DFT results

formula & case & functional & remark & result \\
\hline
reaction Al(CH3O)* → Al* + CH3O* on Al-terminated Al3Ta(110) & - & rev-vdW-DF2 & this method puts whole depositions too far uphill & reaction energy (each species adsorbed separately) -0.31 eV \\
bare Mo(110) & reaction MoO2(acac)2 → C10H13MoO6* + H* (by C-H scission; MoO2(acac)2 = bis(acetylacetonato)dioxomolybdenum), 1.54 nm² cell & r²SCAN+rVV10 & not checked against measurements; other bonds change too & reaction energy (from the separated reactants to the adsorbed products, with the surface annealed) -7.45 eV \\
methylated a-SiO2 representing SiOCH, with surface densities of 2.8 nm⁻² for Si-CH3 and 1.4 nm⁻² for OH & reaction [C8H18O3P]* + Ru(tmm)(CO)3 → [C8H18O3P]Ru(tmm)(CO)2* + CO (Ru(tmm)(CO)3 = tricarbonyl(trimethylenemethane)ruthenium) at a full inhibitor layer of octylphosphonic acid (bound by OctPO3H2 + OH* → PC8H18O3* + H2O; 0.7 per nm²), 1.45 nm² of surface per supercell & optB88-vdW//r²SCAN+rVV10 & not checked against measurements; one patch of a glass that a learned potential made; the slab may have a lower form & reaction energy (from the separated reactants to the adsorbed products) 0.76 eV \\
decomposition of adsorbed Al(CH3)Cl2 to adsorbed AlCl2 and adsorbed CH3 on the Rh(111) surface & - & rev-vdW-DF2 & this method puts whole depositions too far uphill & reaction energy (each species adsorbed separately) -0.13 eV \\
dissociation of adsorbed Al(C2H5)3 into adsorbed Al(C2H5)2 and C2H5 on the Al-terminated RuAl(100) surface & - & optB88-vdW//rev-vdW-DF2 & this method puts whole depositions too far uphill & reaction energy (each species adsorbed separately) 0.25 eV \\
Ge(001)-(2×1) with all other surface sites capped by H & reaction SiH3* + H* → SiH2* + H2(g) (elimination from an adsorbed fragment; the group's H leaves with the other site's H) at neighbouring atoms of two dimers in one row (Ge-SiH3 and Ge-H), slab model with a 2.56 nm² lateral cell & RPBE//r²SCAN+rVV10 & not checked against measurements & reaction energy (to the separated products, at the best site found) 0.80 eV \\
SiF* + H* → HF* + Si* step on the Si-terminated (111) facet of CoSi2 & - & optB88-vdW//rev-vdW-DF2 & not checked against measurements & reaction energy (each species adsorbed separately) 1.55 eV \\
amorphous Al2O3 with 7.2 OH per nm² & reaction O-H* + Mo(PhEt)2 → O-Mo(PhEt)(PhEt·H)* (Mo(PhEt)2 = bis(ethylbenzene)molybdenum) at a full inhibitor layer of acetic acid (bound by AcOH + OH* → C2H3O2* + H2O; 5.4 per nm²), less one molecule per cell,, 1.11 nm² cell & optB88-vdW//r²SCAN+rVV10 & not checked against measurements; a surface atom is drawn up, over an unknown barrier; one patch of a glass that a learned potential made; the reference layer relaxed to a lower form; the slab has a lower form & reaction energy (from the separated reactants to the adsorbed products) 0.97 eV \\
reaction Ru(C6H6)(chd)* + O* → Ru(C6H6)* + cyclo[CH(O)CH2CH2CHCHCH]* on Ru(10-15) & chd: 1,3-cyclohexadiene & optB88-vdW//rev-vdW-DF2 & this method puts whole depositions too far uphill & reaction energy (each species adsorbed separately) -1.03 eV \\
bare W(110) surface & reaction [C4H7O]* + Mo(NtBu)2(NMe2)2 → NMe2* + [C4H7O]Mo(NtBu)2(NMe2)* (Mo(NtBu)2(NMe2)2 = bis(tert-butylimido)bis(dimethylamido)molybdenum) at a full inhibitor layer of butanal (bound by butanal → C4H7O* + ½ H2; 4.0 per nm²), 1.48 nm² of surface per supercell & optB88-vdW//r²SCAN+rVV10 & not checked against measurements & reaction energy (from the separated reactants to the adsorbed products) 1.50 eV \\
reaction Ru(Me-amd)(CO)2* → Ru(Me-amd)(CO)* + CO* on Ru/Si-terminated CsCl-type RuSi(110) & Me-amd: N,N'-dimethylacetamidinate & rev-vdW-DF2 & this method puts whole depositions too far uphill & reaction energy (each species adsorbed separately) -0.07 eV \\
surface reaction Ta(CH3O)3(NH2)* → Ta(CH3O)3* + NH2* on the N termination of ε-phase TaN(10-11) & - & RPBE//rev-vdW-DF2 & this method puts whole depositions too far uphill & reaction energy (each species adsorbed separately) -0.29 eV \\
the reaction CH3CH2CH2* → CH3CHCH2* + H* on Si-terminated NiSi2(111) & - & r²SCAN+rVV10//rev-vdW-DF2 & not checked against measurements & reaction energy (each species adsorbed separately) 0.50 eV \\
loss of one H from BH2OC(CH3)(CHC(CH3)(O))* to form BHOC(CH3)(CHC(CH3)(O))* and H* on iridium (111) & - & rev-vdW-DF2 & not checked against measurements & reaction energy (each species adsorbed separately) -0.06 eV \\
Si(001)-(2×1) with all other surface sites capped by H & reaction Si2H6(g) → SiH3* + SiH3* (dissociative adsorption; SiH3 goes to the Si atom and SiH3 to the Sn atom) at the two atoms of one dimer (bare Si and bare Sn), slab model with a 2.36 nm² lateral cell & RPBE//r²SCAN+rVV10 & not checked against measurements; one fragment hasn't reached its own site; other bonds change too & reaction energy (from the separated reactants to the product) 0.47 eV \\
CH2OH(ads) → CHOH(ads) + H(ads) on Si-terminated IrSi(011) (axes b < a < c) & - & r²SCAN+rVV10//rev-vdW-DF2 & not checked against measurements & reaction energy (each species adsorbed separately) 0.20 eV \\
bare amorphous HfO2 & reaction HfCl4 → HfCl3* + Cl* at a full inhibitor layer of (dimethylamino)trimethylsilane (bound by SiMe3(NMe2) → SiC3H9* + C2H6N*; 0.8 per nm²), 1.19 nm² cell & r²SCAN+rVV10 & not checked against measurements; one patch of a glass that a learned potential made & reaction energy (from the separated reactants to the adsorbed products) -3.37 eV \\
reaction of adsorbed NH3 with adsorbed O to give adsorbed NH2 and adsorbed OH on Al-terminated γ-TiAl(110) & - & optB88-vdW//rev-vdW-DF2 & not checked against measurements & reaction energy (each species adsorbed separately) 0.69 eV \\
borosilicate glass with a 4:15 molar ratio of boron to silicon (model composition Si30B8O72) & reaction Si-O + HF → Si-F + H-O of one molecule with one Si-O bond, for cleavage of one 1.63 Å bond selected for a low transition-state energy, where the attacked Si has 4 O neighbors and the departing O has 2 Si neighbors, with an Si–O–Si angle of 133° & rev-vdW-DF2 on r²SCAN+rVV10 geometries & the same calculation in r2SCAN+rVV10 missed its lab check on reaction energies; the glass is a bond-switching model & reaction energy (from the free gas and the empty glass, negative if favourable) 0.03 eV \\
the reaction Mo(NH2)(Cp)* + H* → Mo(NH2)* + CpH* on Mo/N-terminated β-Mo2N(001) & - & rev-vdW-DF2 & this method puts whole depositions too far uphill & reaction energy (each species adsorbed separately) 0.72 eV \\
Si(100)(2×1) with two F atoms per dimer (one on each Si) & etch step (*Si)SiF3 + H2O(g) → *SiH + SiF3(OH)(g) (H2O breaking the last Si-Si back bond; once the site has reacted with 2 F2), simulation box with 1.18 nm² in-plane area & HSE06-D3(BJ)//r²SCAN+rVV10 with a CCSD(T) cluster correction & not checked against measurements; may include the relief of strain in an etched pit & reaction energy (from the separated reactants to the separated products) -1.33 eV; reaction energy (from the separated reactants to the adsorbed products, before desorption) -1.78 eV; desorption energy of the gaseous product 0.45 eV \\
conversion of adsorbed MoO2Br2 and adsorbed SiH3 into adsorbed MoO2Br and adsorbed SiH3Br on Si-terminated Mo3Si(110) & - & optB88-vdW//rev-vdW-DF2 & this method puts whole depositions too far uphill & reaction energy (each species adsorbed separately) 0.09 eV \\
loss of one H atom from adsorbed TiHF3 to the surface, forming TiF3* and H*, on Al-terminated Al3Ti(110) & - & r²SCAN+rVV10//rev-vdW-DF2 & this method puts whole depositions too far uphill; may include the slab's own magnetism & reaction energy (each species adsorbed separately) 0.43 eV \\
hydrogen-passivated silicon (001) 2×1 surface with one As neighbour in the top layer, at the nearest equivalent site not bonded to the reaction site & reaction H* + H* → H2(g) (recombinative desorption) at the two atoms of one dimer (Si-H and Si-H), As not H-terminated, 2.36 nm² slab cell & RPBE//r²SCAN+rVV10 & not checked against measurements & reaction energy (to the separated products) 1.84 eV; reaction energy (to the adsorbed products, before desorption) 1.86 eV; desorption energy of the gaseous product -0.02 eV \\